Calculated properties

DFT (PBE) predicts that trigonal Br2 Cu3 I1 (space group P-3m1, no. 164) has a lowest zone-center optical phonon frequency (negative if imaginary) of -60.73 cm⁻¹. MS2 predicts that tetragonal ordered Cd0.5Zn0.5Te (space group P-4m2, no. 115) (uniaxial strain ∥ [001]: -0.8%) has a harmonic average of the effective mass of holes over crystal directions of 0.205 m_0, an E_strain of 0.217 meV/atom and a tension-positive uniaxial stress of -0.259 GPa. DFT (PBE) predicts that trigonal ordered Si0.5Ge0.5 (space group P-3m1, no. 164) has a ρ of 3.810 g/cm3, a mean distance to the closest neighbouring atom of 2.417 Å, a lattice constant a of 3.944 Å, a c lattice constant of 6.516 Å and an average Ge-site bond length (4 nearest neighbors) of 2.443 Å. DFT (PBEsol) predicts that B2 ZrCu has a bulk elastic modulus of 129 GPa. When ZrCu (amorphous) is measured, the bulk modulus is 101.2 GPa. PBE+SOC predicts that rock-salt HfC (space group Fm-3m, no. 225) has a Hill-averaged Poisson ratio of 0.191, an aggregate compressional wave velocity VP of 6.160 km s⁻¹, a shear sound speed (polycrystalline) of 3.806 km s⁻¹ and a Debye characteristic temperature from elastic data of 537.9 K. When it is measured, the Poisson's ratio is 0.18 (cubic) and the Debye temperature is 461 K (NaCl type, 298 K, diffraction, X-ray Debye-Waller factors). DFT (PBEsol) gives A-type Sm2O3 a ρ of 8.260 g/cm3, a mean distance to the closest neighbouring atom of 2.319 Å, a lattice constant a of 3.748 Å, a c lattice constant of 5.764 Å and an average Sm-site bond length (7 nearest neighbors) of 2.404 Å. In experiments on it, a = 3.778, c = 5.94 Å (A-type, Zr-stabilised, not pure Sm2O3). In experiments on Sm2O3 (phase not stated), the density is 7.11 g/cm³. DFT (PBEsol) gives orthorhombic Cd2 Nb1 (space group Fddd, no. 70) (lattice parameters set to Mg2Nb values) a mean distance to the closest neighbouring atom of 2.789 Å and an average Cd-site bond length (13 nearest neighbors) of 3.201 Å. rev-vdW-DF2 predicts that monoclinic Cr1 Fe1 I4 (space group Cm, no. 8) has a magnetization M of 1.30 μB per atom. DFT (PBE) predicts that Ag2PbSnSe4 (space group I-4) has a harmonic average of the effective mass of holes over crystal directions of 0.732 m_0. r2SCAN+rVV10 predicts that tetragonal Ba2 In1 O6 Sb1 (space group P4/mmm, no. 123) has a calculated Eg (direct) of 1.800 eV. DFT (PBE) gives rhombohedral Hf1 Si2 Ta1 (space group R-3m, no. 166) a volume of 18.1 Å³/atom. DFT-LDA predicts that tetragonal Li2 Na2 Se1 Te1 (space group P4mm, no. 99) has a formation energy of -1.10 eV per atom.